Calculated properties

Crystal & Space group & Functional & Theoretical lowest direct band-gap energy E$_{dir}$ [eV] \\
\hline
ordered Ba$_{0.25}$Sr$_{0.25}$Ca$_{0.5}$TiO$_3$ & I4/mmm & r2SCAN meta-GGA & 2.295 \\